Task: estimate the rev-vdW-DF2 result for SiHOH* dissociation into OH* and SiH* on Mo(110) (remark: this method missed its lab check).
Answer: forward activation barrier from the adsorbed reactant 0.64 eV

Q: What does r2SCAN+rVV10//rev-vdW-DF2 give for SiH₂I on the Si-terminated (110) surface of Mo₃Si (remark: the same calculation in rev-vdW-DF2 missed its lab check; some starts fell apart, so it may be short-lived)?
A: The energy of formation from SiH₄(g), HI(g) and H₂(g) is -1.99 eV.

Q: What does rev-vdW-DF2 give for the reaction SiCl3* → SiCl2* + Cl* on Ru/Si-terminated CsCl-type RuSi(110) (remark: the saddle is mainly another motion than the bond's breaking)?
A: The TS Si···Cl distance (bond cleavage) is 4.38 angstrom, the magnitude of the imaginary frequency at the transition state in the rigid-slab approximation is 24 cm^-1, the q_Bader(ads) at the TS is -0.25 e and the ZPE(TS) − ZPE(reactant state) is -0.02 eV.

Task: estimate the ωB97M-V//PBE0-D3(BJ) result for the gas-phase reaction Hf(iBu)(NMe2)3 → HfH(NMe2)3 + Me2C=CH2 (remark: not checked against measurements).
Answer: reaction enthalpy ΔHr at T = 298 K 100.3 kJ/mol, Gibbs free energy of reaction at 298 K and 1 bar 50 kJ/mol, Gibbs free energy of reaction at 500 K and 1 bar 12 kJ/mol and Gibbs free energy of reaction at 700 K and 1 bar -25 kJ/mol

Task: estimate the HSE06 hybrid DFT result for defect-free O site near the all-amorphous interface of SiO₂ on InGaZnO₄, atomistic model 2 (4.2 Å into the amorphous InGaZnO4 from interface 1, total charge +1, reaction: O-H → H on another O, sought towards the channel's middle) (remark: one path at one site in one model; an end point may not be fully relaxed; not checked against measurements).
Answer: reaction energy -0.77 eV

Task: estimate the r2SCAN+rVV10 result for a t-Hf₀.₅Zr₀.₅O₂ (101) slab in vacuum (P42/nmc, 5 cation layers) (indexed using lattice parameters 3.6, 3.6 and 5.2 Å, alternating planes of hafnium and zirconium, uptake of 3 HCl per 45 Å² cell on each face) (remark: not checked against measurements; it may have no barrier to the lower form; sensitive to the arrangement of H; only metastable).
Answer: expansion (+) or contraction (−) of the 1–2 cation layer spacing relative to bulk (numbering starts at the face with the higher vacuum level) 3.3 %, expansion (+) or contraction (−) of the 2–3 cation layer spacing relative to bulk (numbering starts at the face with the higher vacuum level) 1.3 %, expansion (+) or contraction (−) of the 3–4 cation layer spacing relative to bulk (numbering starts at the face with the higher vacuum level) 1.6 % and expansion (+) or contraction (−) of the 4–5 cation layer spacing relative to bulk (numbering starts at the face with the higher vacuum level) 2.8 %

Task: estimate the DFT (PBEsol) result for an ordered alloy with Si on 1 of 8 N sites in AlN (space group P6₃mc) (wurtzite phase, neutral Al₈N₇Si cell with P3m1 symmetry, under uniaxial tensile stress in the [0001] direction) (remark: not checked against measurements; earlier instabilities weren't tested).
Answer: ideal tensile strength (first maximum of the true stress) 24.9 GPa, engineering tensile strain at peak stress 11.2 % and relative change in ideal tensile strength (ITS) compared with the undoped material -39.3 %

Task: estimate the HSE06 on r2SCAN+rVV10 geometries result for ZrO₂:(Y,Ta) in the polar Pca2₁ phase, on 6.25% and 6.25% of cation sites respectively (polar-phase (001) in-plane lattice, ε∥ = -2%, this phase in its lowest-energy epitaxial orientation, single quasirandom Zr₂₈Y₂Ta₂O₆₄ supercell) (remark: not checked against measurements).
Answer: calculated bandgap (counting any defect levels) 5.26 eV

Task: estimate the HSE06 hybrid DFT result for an iridium-for-silicon substitution (Ir_Si) in α-quartz SiO₂ (space group P3₂21) (lowest-energy configuration for each charge state) (remark: the supercell may bias an open shell's anisotropy; not checked against measurements).
Answer: biaxial strain coefficient of the formation energy ((001) plane, tensile strain positive) in charge state -1, Fermi energy at the valence-band maximum 17 meV/%, rate of change of the formation energy with uniaxial-stress tensile strain along [100], q = -1, Fermi energy at the valence band edge, lowest value over orientations -53 meV/% and maximum strain derivative of the defect formation energy over orientations, uniaxial tension along [100], charge state -1, Fermi level at the VBM 42 meV/%

Q: What does r2SCAN meta-GGA give for an In atom (bonded to 5 O; to 6 O without the defect; 2.89 Å from the defect) at interstitial H (charge -1; as H on metal; nearest metals Zn at 1.7 Å, In at 1.9 Å, In at 2.9 Å, Zn at 3.1 Å and In at 3.5 Å) in a-In–Ga–Zn–O with cation ratio In:Ga:Zn = 5:1:3 (remark: such values missed their lab check, which had only other elements; a learned potential made the glass; usually not the lowest form at this charge; includes a lasting rearrangement of the glass)?
A: The ¹¹⁵In quadrupolar coupling constant C_Q is 307 MHz and the asymmetry ηQ of the quadrupole coupling tensor is 0.53.

Q: What does r2SCAN on HSE06 geometries give for a silicon vacancy (V_Si) in orthorhombic Si₂N₂O (space group Cmc2₁) (charge +1, spin 1/2, about C1 symmetry, nucleus: N with 3 Si at 1.72 Å, 2.77 Å from the atom with the most spin) (remark: the state is in doubt)?
A: The quadrupolar coupling constant CQ for nitrogen-14 is -1.87 MHz and the spin-up minus spin-down electron count in the atom's Voronoi cell is 0.017 electrons.

Q: What does transition-state theory on r2SCAN+rVV10 (no better than guessing on published processes) give for the initial uptake of tricarbonyl(trimethylenemethane)ruthenium after the inhibitor pyridine (100 Pa; a full layer wherever it stays) on adsorbate-free TiN(100) paired with non-crystalline SiO₂ bearing 4.1 OH per square nanometre (precursor supplied at 10 Pa) (remark: this method missed its lab check on sticking probabilities; first steps on ideal surfaces, not a film's selectivity; one patch of a glass that a learned potential made; the limits are for a further step that takes 1 s or no time; the reference surface relaxed to a lower form; the slab has a lower form; this approach missed its lab check on selectivity; uptake on TiN(100) is rough)?
A: The lower limit of the base-10 logarithm of the rate of uptake on TiN(100) relative to that on SiO₂ at 150 °C is -22.5, the lower limit of the base-10 logarithm of the rate of uptake on TiN(100) relative to that on SiO₂ at 250 °C is -20.5, the lower limit of the base-10 logarithm of the rate of uptake on TiN(100) relative to that on SiO₂ at 350 °C is -19.1, the upper end of the estimated range of log10 of the TiN(100)-to-SiO₂ uptake rate ratio at 150 °C is -15.9, the upper end of the estimated range of log10 of the TiN(100)-to-SiO₂ uptake rate ratio at 250 °C is -11.5 and the upper end of the estimated range of log10 of the TiN(100)-to-SiO₂ uptake rate ratio at 350 °C is -7.7.

Task: estimate the r2SCAN meta-GGA result for a-In₂O₃ with interstitial H (180-atom model no. 4, EF = E_CBM, chemical potential from ½H₂) (remark: a learned potential made the glass; the activation energy is too high, to judge by measurements).
Answer: ΔEf(min) + ΔEm(long-range) for charge state +1 -0.45 eV

Task: estimate the r2SCAN-D4//ωB97X-D3(BJ) result for the gas-phase dissociative electron attachment e⁻ + Ba(OH)2 → Ba(OH)⁻ + OH (remark: not checked against measurements).
Answer: thermodynamic threshold (T = 0 K) 3.90 eV

Task: estimate the HSE06-D3(BJ)//r2SCAN+rVV10 with a ωB97M-V cluster correction result for the reaction Br* + H* → HBr(g) (recombinative desorption) at the two atoms of one dimer (Ge-Br and Ge-H) on Cl-terminated Si(001)-2×1 (except at the reaction site) (A_cell = 2.36 nm²) (remark: not checked against measurements).
Answer: reaction energy to the separated products 2.34 eV, reaction energy (to the adsorbed products, before desorption) 1.63 eV and gaseous product desorption energy 0.71 eV

Task: estimate the RPBE on rescaled rev-vdW-DF2 geometries result for one Pt atom filling a single Mo vacancy 1.1 Å beneath the Si-terminated (112) facet of tetragonal-phase MoSi₂ (remark: the same calculation in rev-vdW-DF2 missed its lab check on pure metals).
Answer: substitutional formation energy E_form (Pt supplied by solid platinum, Mo removed to solid molybdenum) 0.37 eV and energy of segregation from the corresponding site 5.0 Å deep to this site (negative if favorable) -0.95 eV

Q: What does HSE06 (partly with r2SCAN force constants) + T-matrix and Boltzmann transport give for a germanium-for-antimony substitution (Ge_Sb) in GaSb (defects of charge -1 at 1 × 10²⁰ cm⁻³, no scattering by free electrons or holes) (remark: the same calculation in r2SCAN missed its lab check on dopants that give free carriers; the defect's scattering is probably a little low)?
A: The κL reduction at 300 K is 14 % and the 1/κ_defective − 1/κ_pristine at 300 K is 3.8 m K/kW.

Task: estimate the LAK on r2SCAN geometries result for an H that isn't a hydroxyl's at an O vacancy holding one H (charge 0; with one electron trapped on metals) in gallium zinc oxide (amorphous, 1 Ga per 1 Zn) (remark: not checked against measurements; a learned potential made the glass; such forms are almost never the stable ones; some sites may ionize in a larger cell).
Answer: ⟨a_iso(¹H)⟩ over 19 sites 56 MHz, ¹H isotropic hyperfine coupling a_iso (lowest of 19 sites) 3 MHz, highest ¹H isotropic hyperfine coupling A_iso among 19 sites 250 MHz, site-to-site variation in the isotropic ¹H hyperfine coupling (1σ, 19 sites) 64 MHz, isotropic ¹H hyperfine coupling (mean over the 4 sites where it's bonded to 2 Ga) 82 MHz and isotropic ¹H hyperfine coupling (mean over the 9 sites where it's bonded to 1 Ga and 1 Zn) 66 MHz

Q: What does CCSD(T)//ωB97X-D3(BJ) give for the dissociation of HfHCl₂ into HfHCl and Cl in the gas phase (remark: not checked against measurements)?
A: The BDE at 0 K is 5.31 eV.

Task: estimate the r2SCAN+rVV10 result for antipolar orthorhombic (Pbca) HfO2 with Mg on 3.12% of the cation sites and compensating vacancies on 1.56% of the O sites (clamped to the polar phase's (001) plane at +1% biaxial strain, in its own lowest orientation, one quasi-random Hf31MgO63 cell).
Answer: effective coordination number (ECN) of Mg 5.9, mean bond length around Mg 2.136 angstrom, effective coordination number (ECN) of Hf 6.8, mean bond length around Hf 2.135 angstrom, effective coordination number (ECN) of O 3.4 and mean bond length around O 2.133 angstrom

Q: What does PBE0-D3(BJ)//ωB97X-D3(BJ) give for the dissociative (e,2e) reaction of gas-phase MgH leading to H⁺ and atomic Mg (remark: not checked against measurements)?
A: The thermodynamic threshold (T = 0 K) is 14.95 eV.

Q: What does ωB97M-V/C-PCM//B3LYP-D4 with no outer waters give for the aqueous equilibrium [VO2(OH)2]⁻ + C2H2O4 ⇌ [VO2(C2O4)(H2O)]⁻ + H2O (ligand, in any protonation state: oxalate) (remark: not checked against measurements, and ωB97M-V/SMD's mean absolute error on binding constants is 8.1 log units)?
A: The log K at 25 °C is 7.9.

Task: estimate the optB88-vdW//r2SCAN+rVV10 result for the reaction Ru(tmm)(CO)3 → Ru(tmm)(CO)2* + CO* (Ru(tmm)(CO)3 = tricarbonyl(trimethylenemethane)ruthenium) at a full inhibitor layer of iodoethane (bound by EtI → C2H5* + I*; 2.7 per nm²) on clean Cu(111) surface (in-plane cell area 1.48 nm²) (remark: not checked against measurements; from a constrained structure, not a true saddle).
Answer: TS energy relative to separated reactants 0.90 eV, ETS − EIS, with the adsorbed state as initial state (IS) 1.43 eV and transition-state energy difference between the inhibited and uninhibited surfaces (inhibited − uninhibited, each at its best site) 0.94 eV

Task: estimate the rev-vdW-DF2//r2SCAN+rVV10 result for the etch step (*Si)2(*SiH)SiF + HF(g) + H2O(g) → (*Si)2SiF2 + *SiH2 + H2O(g) (HF breaking the Si-Si dimer bond, with H2O as the proton's relay; doped with As; As in place of a subsurface Si, two bonds from the site) on H/Si(100)-(2×1) with H-Si-Si-H dimers (A_cell = 1.18 nm²) (remark: not checked against measurements; a state is metallic, and so sensitive to the k-mesh; for very heavy doping, and the dopant's effect is uncertain by about 0.1 eV).
Answer: ΔE (separated reactants → separated products) -1.29 eV, relative energy of the adsorbed product state (separated reactants = 0) -1.49 eV and desorption energy of the gas-phase product 0.20 eV